DFT results

HfSnS2Se2 (P2/m)
functional: rev-vdW-DF2
V/N: 24 Å3/atom

NaLiAu2Br4 (P2/m)
functional: PET-OMat-S (machine-learned potential)
V/N: 32 Å3/atom